Task: estimate the rev-vdW-DF2 result for CF₅NS₂ in P1̄.
Answer: mean electron effective mass 2.79 electron masses

Task: estimate the GAM result for HfTi₂SiO₈ in Pmmn.
Answer: mean electron effective mass 1.66 electron masses

Task: estimate the vdW-DF2 result for Cd₄ZnS₅ in R3m (ε_biax = +2.4% in the (0001) plane, all other strains zero).
Answer: mean electron effective mass 0.12 electron masses

Q: What does rVV10 give for FeNb₂S₆ in Cm (under uniaxial strain of -0.8% in the [010] direction) (remark: doubtful)?
A: The mean electron effective mass is 1.11 electron masses.

Task: estimate the DFT-PBEsol result for Rb₃K₂LiSb₂ in R3̄m.
Answer: mean electron effective mass 0.13 electron masses

Q: What does DFT-r2SCAN give for Cs₃KRb₂O₆ in Imm2?
A: The mean electron effective mass is 0.62 electron masses.

Q: What does DFT (LDA) give for C₆H₆F₈O₆ in C2/c?
A: The mean electron effective mass is 3.37 electron masses.

Q: What does HSE06+D3(BJ) give for CS₂ in Cmce (at p = 3 GPa) (remark: doubtful)?
A: The mean electron effective mass is 0.93 electron masses.

Task: estimate the DFT-PBEsol result for Ga₃Al₃Sb₂PAs₃ in Cm (remark: doubtful).
Answer: mean electron effective mass 0.23 electron masses

Task: estimate the DFT-PBEsol result for HgZn₇S₇Se in P3m1 (remark: doubtful: the gap is so narrow that the bands may be inverted).
Answer: mean electron effective mass 0.10 electron masses

Q: What does r²SCAN+D3(BJ) give for TlInCl6 in C2 (-1.2% biaxial strain in the (001) plane)?
A: The mean electron effective mass is 0.84 electron masses.

Task: estimate the mBEEF result for CsGeO₆Cl in P312 (under uniaxial strain of +0.8% in the [112̄0] direction).
Answer: mean electron effective mass 0.75 electron masses

Q: What does DFT (LDA) give for K₂PbF₂I₄ in I4/mmm?
A: The mean electron effective mass is 0.35 electron masses.

Q: What does AM05 give for C₁₆H₂Br₂F₁₀N₄ in P1̄ (at p = 4 GPa) (remark: doubtful)?
A: The mean electron effective mass is 4.65 electron masses.

Q: What does mBJ give for Zn3Se2S in Pm?
A: The mean electron effective mass is 0.22 electron masses.

Task: estimate the DFT-r2SCAN result for GeSiCSn in I2₁2₁2₁ (under uniaxial strain of +1% in the [010] direction).
Answer: mean electron effective mass 0.38 electron masses